DFT results

Formula & Space group & System & Theory & Remark & Result \\
\hline
gas-phase dissociative ionization e⁻ + SbMe2(NHtBu) → SbMe2⁺ + NHtBu + 2 e⁻ & - & - & ωB97M-V//ωB97X-D3(BJ) & not checked against measurements & thermochemical threshold at 0 K 10.02 eV \\
splitting of adsorbed SiHI2 into adsorbed SiHI and one iodine adatom on the silicon-terminated (210) face of HfSi (axis lengths b < c < a) & - & - & harmonic transition-state theory on RPBE//rev-vdW-DF2 & an adsorbate has partly split & 200 °C forward rate constant, log10(k/s⁻¹) 10.5; 300 °C forward rate constant, log10(k/s⁻¹) 10.8; 400 °C forward rate constant, log10(k/s⁻¹) 11.0 \\
Rh & Fm-3m & Cd migration by the vacancy mechanism, on Rh's site, paired with a vacancy of Rh & PBEsol on r2SCAN geometries & the same calculation in r2SCAN missed its lab check on differences between solutes & diffusion activation energy at the equilibrium vacancy concentration 3.91 eV; diffusion activation energy at constant vacancy concentration 1.74 eV \\
oxygen interstitial near the heterointerface of an amorphous HfO2 film on amorphous Al2O3 & - & 5.8 Å from interface 1 in a-HfO2, coordinated by 3 Hf and 1 O in the +2 charge state and by 4 Hf in the -2 charge state & HSE06 & one site in one model; the defect moves or rebonds away from this site; its depth differs with its charge & integrated spin density in charge state -1 1 μB; d(O–Hf), shortest bond of the O atom, q = -1 2.063 Å; intrinsic atomic orbital (IAO) partial charge of O in charge state -1 -0.81 e; Hirshfeld spin on the main spin-bearing atom, O, q = -1 0.68 μB \\
α-quartz GeO2 & P3121 & S(i), ground-state configuration along the migration path & PBEsol & a rival form or path lies close; not checked against measurements & P_min (q = +2, EF at VBM), lowest principal value of the elastic dipole tensor Pij (P > 0 for expansion) 0.6 eV; middle principal elastic dipole moment at charge +2, Fermi level at VBM (sign convention: positive expands the crystal) 3.0 eV; largest principal value of the elastic dipole tensor in charge state +2 with the Fermi level at the VBM (positive for lattice expansion) 10.9 eV \\
2nd TS for Si-O cleavage with HF2⁻(aq) as the etching species and the Si(OH)2F-OSi(OH)3 cluster standing in for SiO2 & - & 2 further explicit waters, etchant at 1 mol/L, associative path; at this point: Si-O breaks and H transfer & ωB97M-V/SMD//B3LYP-D4 & - & Si-O Wiberg bond order (bond to the leaving group) 0.37; charge of the central Si in Knizia's intrinsic atomic orbital scheme 1.97 e; IAO charge q(O) of the leaving atom -0.91 e \\
amorphous InGaZnO4 with a surface OH density of 6.9 nm⁻² & - & band of the C-N stretch of NH bonded to C and Si (mixed with the rock of CH3 bonded to C; Si-N stretch of NH bonded to C and Si; one mode per cell) at the reacting site before the step O-H* + O-SiH2(NHtBu)* → (O)2SiH2* + tBuNH2 (earlier: SiH2(NHtBu)2 binds at O-H and loses NHtBu as tBuNH2), 1.2 nm² surface cell & rev-vdW-DF2 & not checked against measurements; one small patch, and a learned potential made the glass & out-of-plane IR intensity per cell 3.8 km/mol \\
additional tungsten atom in the amorphous Ta2N matrix & - & relaxed from the largest voids, site-averaged & RPBE on r2SCAN geometries & the same calculation in r2SCAN missed its lab check; a learned potential made the glass; the glass settled further at some sites; a lower path may be missing; an estimate, as the glass settled further at some sites; single hops understate the barrier to diffusion & saddle-point solution energy of the lowest-barrier hop vs. bulk W 2.62 eV \\
adsorbate-free ZrN(100) & - & etch step *NH2 + *NH → *N + NH3(g) (NH3 forming from NH2 and a neighbouring NH; once the site has reacted with 3 HF), 1.36 nm² supercell & r2SCAN+rVV10 & its electronic state is in doubt; the initial surface may have a lower form; the saddle covers only a later part of the step & ΔE_ZPE for the activation barrier -0.13 eV \\
an adatom of Sc on free-standing monolayer 2H-MoTe2 & - & - & dielectric-dependent range-separated hybrid r2SCAN & - & stable charge state at midgap Fermi level 1 e; maximum stable charge state 2 e; lower limit of the stable charge-state range -1 e \\
pristine Mo(110) slab & - & band of the wag of H bonded to B and Mo (2 modes per cell) at the reacting site after the step BH3 → BH2* + H*, 1.1 nm² surface cell & r2SCAN+rVV10 & such values missed their lab check in r2SCAN+rVV10; the product may have lower forms & intensity-weighted average harmonic wavenumber 433 1/cm; harmonic wavenumber with deuterium substituted for hydrogen 310 1/cm \\
amorphous Ga-Zn mixed oxide with a molar Ga-to-Zn ratio of 1:1 & - & Zn atom (bonded to 4 O; 3.62 Å from the defect) at an O vacancy holding one H (charge -1; as H on metal; the missing O was bonded to 1 Ga and 2 Zn; nearest metals Zn at 1.5 Å, Zn at 2.1 Å, Ga at 2.7 Å, Ga at 2.9 Å and Ga at 3.4 Å) & r²SCAN & such values missed their lab check; a learned potential made the glass; metals trap two of the electrons & ⁶⁷Zn quadrupole coupling C_Q (eQV_zz/h) -18.9 MHz; asymmetry parameter η of the electric field gradient tensor 0.85 \\
gas-phase ion-pair formation e⁻ + AlCl2(SMe) → AlCl2⁻ + SMe⁺ (rearranged) + e⁻ & - & - & PBE0-D3(BJ)//ωB97X-D3(BJ) & not checked against measurements & thermochemical threshold at 0 K 9.43 eV \\
Al(C2H5)3 adsorbed on Al/Sc-terminated Al3Sc(111) precovered with 2.5 (MeCp) per nm² & - & supercell area of 2.03 nm² & rev-vdW-DF2 & the surface itself rearranges; may include a further rebuilding of the surface & Bader charge on the adsorbate (net) -0.03 e; adsorption-induced work function shift Δφ 0.34 eV; highest adsorbate normal-mode frequency (harmonic approximation) 2983 1/cm \\
amorphous InGaZnO_x (In/Ga/Zn molar ratio 1/4/1) & - & O atom (bonded to 1 In and 2 Ga; 2.35 Å from the defect) at interstitial H (charge -1; as a hydroxyl; nearest metals In at 2.4 Å, Ga at 2.5 Å, Ga at 2.7 Å, In at 2.8 Å and In at 2.8 Å) & HSE06 on r2SCAN geometries & such values missed their lab check; a learned potential made the glass; metals trap two of the electrons, and in HSE06 such forms are almost never as stable as charge +1; includes a lasting rearrangement of the glass & nuclear quadrupole coupling constant C_Q of ¹⁷O 5.05 MHz \\
HfZrO4 & Pc & Ga on Hf's site next to a vacancy of O, polar orthorhombic phase, Hf and Zr in alternate (001) planes, charge 0, spin 1/2, on the O site with 2 Hf and 1 Zr at a mean 2.11 Å, about C1 symmetry, nucleus: O with 1 Ga at 1.99 Å and 2 Zr at 2.01 to 2.13 Å, 1.99 Å from the atom with the most spin & r2SCAN on HSE06 geometries & this charge is never the stable one & ¹⁷O quadrupole coupling constant -2.46 MHz; atomic spin population (Voronoi partitioning) 0.044 electrons \\
ordered In0.25Al0.75P & P-43m & N(i), alloy with an ordered atomic arrangement & r2SCAN with HSE06 band edges & a lower state may be missing & zero-phonon line for hole capture in charge state -1 1.40 eV; Franck–Condon shift for hole capture at charge -1 0.53 eV; mean phonon energy Eph for capture of a hole by the -1 charge state 47 meV; Huang–Rhys factor S (lower bound, hole capture, q = -1) 11.2; classical hole capture barrier (q = -1) 0.36 eV; free-to-bound emission linewidth at 300 K (hole capture in charge state -1) 0.44 eV \\
sapphire (Al2O3) & - & Y(Al)-V(O), charge -1, spin 1/2, about C1 symmetry, nucleus: O with 4 Al at 1.83 to 1.98 Å, 3.15 Å from the atom with the most spin & HSE06 & - & a_iso(¹⁷O) -41.1 MHz; A_dip(¹⁷O) (A∥ = A_iso + 2A_dip) -3.81 MHz; ¹⁷O quadrupole coupling constant 2.09 MHz; ηQ 0.52; atomic spin population (Voronoi partitioning) 0.035 electrons; s-orbital spin population in the atom's PAW sphere 0.004 electrons \\
reaction NiCp(NO)* → Ni(Cp)* + NO* on Si-terminated NiSi2(111) precovered with 7.8 H per nm² & - & supercell area of 1.15 nm² & r2SCAN+rVV10//rev-vdW-DF2 & the same calculation in rev-vdW-DF2 missed its lab check on clean surfaces' barriers; the layer rearranges into a higher form than its reference, and a lower one may exist & intrinsic activation energy of the surface step, from the adsorbed reactant 0.62 eV; ETS − E(gas-phase reactant) -0.06 eV \\
SiC & F-43m & in uniaxial strain normal to (111), lateral lattice held & HSE06 on r2SCAN geometries & on a coarse k-mesh that may miss the band edges & band gap at the r2SCAN maximum stress 2.36 eV \\
C & Fd-3m & Si(C)-H(i), net magnetization 0 μB (q = +1), 1 μB (q = 0), metastable geometry for q = +1 & DD-r2SCAN & the pair isn't bound at some charges; such values missed their lab check & vertical emission energy for radiative electron capture at charge state +1 1.39 eV; vertical defect-to-conduction-band transition energy, initial charge 0 4.28 eV; vertical emission energy for radiative hole capture at charge state 0 1.30 eV; vertical photoionisation energy for hole release from charge state +1 4.19 eV \\
reaction Hf(MeCp)2* → Hf(MeCp)* + (MeCp)* on Hf/N-terminated HfN(100) & - & - & harmonic transition-state theory on rev-vdW-DF2 & this method missed its lab check on barriers; only an estimate, as no saddle converged & 200 °C forward rate constant, log10(k/s⁻¹) 5.9; 300 °C forward rate constant, log10(k/s⁻¹) 7.2; 400 °C forward rate constant, log10(k/s⁻¹) 8.1; common logarithm of the rate constant of the back reaction in s⁻¹ per site, at 300 °C and unit coverages 7.8 \\
wurtzite BeO & - & diffusion of interstitial chromium, path: the lowest for long-range travel within one plane, charge +3 & r²SCAN & a rival form or path lies close; not checked against measurements & ΔVm (> 0 if the migration barrier rises under compression) -0.6 Å^3 \\
AlMe2(OiPr) adsorbed on GaN(0001), with NH2 on three in four of the top Ga atoms and NH3 on the rest & - & molecular adsorption, coverage 0.95 nm⁻² & r2SCAN+rVV10 & not checked against measurements; the slab has an unscreened polarization field; counts from the monomer, though the vapour can be largely dimers & adsorption energy (negative if bound) -1.54 eV \\
dissociation of Ta(CH3)(NH3)Cl2* into Ta(CH3)(NH2)Cl2* and H* on N-terminated ε-TaN(10-11) & - & - & r2SCAN+rVV10//rev-vdW-DF2 & the same calculation in rev-vdW-DF2 missed its lab check & intrinsic activation energy of the surface step, from the adsorbed reactant 0.94 eV \\
pristine cobalt (0001) substrate & - & surface Co atom (bonded to 9 Co, and to S of the adsorbate; 0.1 Å above the adsorbate-free surface's top heavy atom; one of 2 alike) beside intact adsorbed H2S, at a coverage of 1.19/nm² & RPBE ΔSCF on r2SCAN+rVV10 geometries & at best metastable, as a reacted form is lower; about the mean of a spin-split line & ΔEB(Co 2p3/2) relative to the substrate line -0.12 eV \\
substoichiometric polar Pca2_1 ZrO2 with uncompensated oxygen vacancies occupying 3.12% of the O sublattice & - & Zr32O62 cell, energetically most favorable orientation of this phase when held to the polar phase's (001) plane at 0% equibiaxial strain & r2SCAN+rVV10 & not checked against measurements & minimum pseudocubic lattice parameter 5.063 Å; length of the middle pseudocubic axis 5.063 Å; long-axis lattice parameter of the pseudocubic cell 5.269 Å \\
Cu2O & Pn-3m & N(O), net spin moment: 1 μB for charge 0, 0 μB for charge -1 & DD-r2SCAN & such values missed their lab check & vertical emission energy for radiative electron capture at charge state 0 1.33 eV; vertical defect-to-conduction-band transition energy, initial charge -1 1.48 eV; vertical emission energy for radiative hole capture at charge state -1 0.66 eV; vertical photoionisation energy for hole release from charge state 0 0.81 eV \\
diamond cubic Si & - & Au(Si)-S(Si), charge +1, spin 1, about C3v symmetry, nucleus: Si with 4 Si at 2.34 to 2.36 Å, 3.85 Å from the atom with the most spin, mean of 6 alike & r2SCAN on HSE06 geometries & the ground state is unsure; the isotropic part lacks core polarization & isotropic ²⁹Si hyperfine parameter A_iso -10.1 MHz; b(²⁹Si) (A∥ = a + 2b) -2.10 MHz \\
the aqueous cleavage of the Ge-Si bond of GeH2-Si on an edge of a ten-atom cage cut from silicon and capped with H, as on a (100) face, with Si elsewhere (a cluster model of SiGe) by HF2⁻ & - & 3 further explicit waters, etchant at 1 mol/L, direct path with no adduct & ωB97M-V/C-PCM//B3LYP-D4 & this method missed its lab check; the change with temperature is unreliable; ωB97M-V's barriers for Ge and SiGe are far above those from measured etch rates & decadic logarithm of the Eyring–Polanyi rate per bond in s⁻¹ at 80 °C with etchant at 1 mol dm⁻³ -12.5 \\
SiH3Cl adsorbed on Si-terminated C54-TiSi2(111) precovered with 3.9 (Cp) per nm² & - & supercell area of 1.82 nm² & r2SCAN+rVV10//rev-vdW-DF2 & the same calculation in rev-vdW-DF2 missed its lab check on clean surfaces; the layer has a lower arrangement that the search missed & adsorption energy E_ads (negative = bound) -0.42 eV \\
Ge(111) surface with each topmost Ge atom bonded to one H atom & - & etch step (*Ge)Ge(OH)3 + HF(g) → *GeH + GeF(OH)3(g) (HF breaking the last Ge-Ge back bond; once the site has reacted with 2 H2O), cell area 1.25 nm² & r2SCAN+rVV10 & its k-points omit Γ, so the gap may be too wide & vacuum-aligned HOMO level of the starting slab -4.72 eV; lowest unoccupied level of the slab relative to the vacuum level before reaction -3.22 eV \\